Simulation summary

MoO3 adsorbed on Mo(110)
functional: rev-vdW-DF2
remark: some starts fell apart, so it may be short-lived
ΔE_ZPE,ads: 0 eV
net atoms-in-molecules (AIM) charge of the adsorbate: -2.12 e
adsorption-induced work function shift Δφ for a surface area of 1.12 nm² per adsorbate: -0.16 eV
highest-frequency harmonic mode of the adsorbate: 704 1/cm